Within PET-MAD-S 1.6+D3(BJ) (machine-learned potential), CdGeN2 in R-3m is found to have an incompressibility of 206 GPa.
B6 Mo2 Ta1 in #166 was studied in rSCAN, where its cell volume per atom equals 8.9 Å³ per atom.